Calculated properties

We ran r²SCAN+rVV10 on LuVBi2 (space group P4/nmm) (remark: the magnetic order is undecided) and found that its largest atomic moment is 2.32 μB, its magnetisation is 0.00 T, its size of the spin polarisation at Fermi level is 0.00 % and its lead of parallel spins over the best other order is -2 meV per magnetic atom.